DFT results

Q: What does r2SCAN give for CsAlSe2 (C2/c)?
A: The net magnetization is 0.00 Bohr magnetons per atom.

Q: What does r2SCAN give for MnPtB (Cmcm)?
A: The net magnetization is 0.00 Bohr magnetons per atom.

Q: What does r2SCAN give for TiNbCoNiSi2 (Pmn21)?
A: The net magnetization is 0.00 Bohr magnetons per atom.

Task: estimate the r2SCAN result for MgScAlO4 (P2/m).
Answer: net magnetization 0.00 Bohr magnetons per atom

Task: estimate the r2SCAN result for ZnSiF6 (R-3).
Answer: net magnetization 0.00 Bohr magnetons per atom

Q: What does r2SCAN give for Tc3NiPd2 (Pmmn)?
A: The net magnetization is 0.00 Bohr magnetons per atom.

Task: estimate the r2SCAN result for Ni3ZnSi4As (C2/c).
Answer: net magnetization 0.00 Bohr magnetons per atom

Q: What does r2SCAN give for Pt3Ti2Ta2O12 (Pn-3)?
A: The net magnetization is 0.00 Bohr magnetons per atom.

Q: What does r²SCAN+rVV10 give for La2BiN (P4/nmm)?
A: The net magnetization is 0.00 Bohr magnetons per atom.

Q: What does r2SCAN give for LiPt (P-6m2)?
A: The net magnetization is 0.00 Bohr magnetons per atom.

Task: estimate the r²SCAN-L result for CrSi2-type NbGe2.
Answer: net magnetization 0.00 Bohr magnetons per atom

Q: What does rev-vdW-DF2 give for HfSe3 (P21/m)?
A: The net magnetization is 0.00 Bohr magnetons per atom.